First-principles data

crystal & system & theory & remark & ΔE$_{B}$(Br 3d5/2) relative to Hf-bonded Br in HfBr$_{4}$ gas with the surface's pre-adsorption work function added [eV] \\
\hline
(2×2)-O/Ru(0001) (0.25 ML, hcp hollow) & Br atom (bonded to Hf) of intact adsorbed HfBr4, surface coverage 0.99 nm⁻² & PBEsol ΔSCF on r²SCAN+rVV10 geometries & not checked against measurements; partly dissociated, with a bond stretched by over 18%; a bond of the surface opens & -2.06 \\